Calculations on LaNi<sub>2</sub>Zn (No. 194) (biaxial ε<sub>∥</sub> = +2.4%, (0001) plane) with MACE-MPA-0 (machine-learned potential) yield a volume of 17.0 Å3/atom. Calculations on ordered W<sub>0.5</sub>Mo<sub>0.5</sub>O<sub>3</sub> (No. 123) (at p = 5 GPa) with MACE-MPA-0 (machine-learned potential) yield a volume of 14.0 Å3/atom.